Crystal & Space group & System & Theory & Remark & Result \\
\hline
ZrTaCN & P4/mmm & - & TPSS & - & near-Fermi-level density of states (DOS, window half-width ≈ 0.2 eV) 0.328 states/eV per atom; average band velocity magnitude at EF 8.749 10⁵ m/s \\
TiNbCuAl5 & P4/mmm, #123 & -2% biaxial strain in the (001) plane & PBEsol & - & near-Fermi-level density of states (DOS, window half-width ≈ 0.2 eV) 0.652 states/eV per atom; total energy per atom referenced to zero strain 11.39 meV atom⁻¹; ⟨σ∥⟩ (tension positive) -6.194 GPa \\
LiIrF6 & R-3, #148 & - & vdW-DF-cx & - & near-Fermi-level density of states (DOS, window half-width ≈ 0.2 eV) 0.794 states/eV per atom; spin polarization around the Fermi energy -99.90 %; maximum local spin moment 1.167 μ_B \\
Ni3Ga & Fm-3m & - & LDA & - & near-Fermi-level density of states (DOS, window half-width ≈ 0.2 eV) 0.728 states/eV per atom; average band velocity magnitude at EF 3.252 10⁵ m/s \\
HgMnSe2 & R3m & - & WC & doubtful & near-Fermi-level density of states (DOS, window half-width ≈ 0.2 eV) 0.045 states/eV per atom; spin polarization around the Fermi energy 43.13 % \\
Ti3SeS2 & P-6m2 & - & PBEsol & doubtful & near-Fermi-level density of states (DOS, window half-width ≈ 0.2 eV) 0.206 states/eV per atom \\
Ni4Zn3Si3 & Pm, #6 & - & r2SCAN & - & near-Fermi-level density of states (DOS, window half-width ≈ 0.2 eV) 0.247 states/eV per atom \\
HfNbO4 & P-4m2, #115 & - & PBE & - & near-Fermi-level density of states (DOS, window half-width ≈ 0.2 eV) 0.660 states/eV per atom \\